First-principles data

## amorphous Si3N4 with 4.3×10¹⁴ cm⁻² NH2 and 4.3×10¹⁴ cm⁻² NH, methoxo(methyl)bis(methylcyclopentadienyl)hafnium adsorbed on a full inhibitor layer of acetic acid (bound by AcOH + NH2* → C2H3O2* + NH3; 4.3 per nm²), less one molecule per cell,, 1.16 nm² cell
r²SCAN+rVV10 results
remark: one patch of a glass that a learned potential made; the slab has a lower form
closest H···O contact, H of the molecule to O of an inhibitor: 2.39 Å
height of the precursor Hf atom above the topmost heavy atom of the undisturbed layer: 1.6 Å
net molecular charge in the adsorbed state (Bader partitioning): 0.02 e

## a-SiO2 with a surface OH coverage of 4.1 per nm², methoxo(methyl)bis(methylcyclopentadienyl)hafnium adsorbed on a full inhibitor layer of acetic acid (bound by AcOH + OH* → C2H3O2* + H2O; 3.4 per nm²), 1.45 nm² cell
r²SCAN+rVV10 results
remark: one patch of a glass that a learned potential made; the slab has a lower form
closest H···O contact, H of the molecule to O of an inhibitor: 2.38 Å
height of the precursor Hf atom above the topmost heavy atom of the undisturbed layer: 1.2 Å
net molecular charge in the adsorbed state (Bader partitioning): 0.02 e